Calculated properties

Ca2Pd4In3 (Cmce); Meep, on r²SCAN; wire-grid extinction ratio at 365 nm 17.3 dB; wire-grid transmittance at 365 nm 61 %
RbSn3As3 (Pnma), temperature: 900, bands: hse06, carriers: holes, doping: 19; r²SCAN's bands fitted to HSE06's (with spin-orbit coupling); band gap of the bands used, in HSE06 with spin-orbit coupling 0.97 eV
BaYAgSe3 (Cmcm); HSE06, with r²SCAN's spin-orbit correction; calculated band gap in the photodiode 1.99 eV
alpha-cadmium diphosphide; r2SCAN; density 4.13 g/cm³; energy above competing phases -45 meV/atom; cohesive energy 2.82 eV/atom; vs lab value: density = 4.19 g/cm³ (α, single crystal, directly measured density)
Ag2CdSnTe4(102) surface (I-42m); r2SCAN; surface energy 0.3 J/m2
Sc4PtAl (F-43m); r2SCAN; root-mean-square Fermi velocity 1.33 10⁵ m/s; plasma frequency along a 1.30 eV; plasma frequency along b 1.30 eV; plasma frequency along c 1.30 eV
BaPd2O4 (I4_1/a); r2SCAN; shear modulus 25 GPa; Young's modulus 68 GPa
Sc5Mo2 (I4/mmm); r2SCAN (remark: the magnetic order is undecided); largest atomic moment 0.60 μB; magnetisation 0.19 T; size of the spin polarisation at Fermi level 3 %; lead of parallel spins over the best other order -1 meV per magnetic atom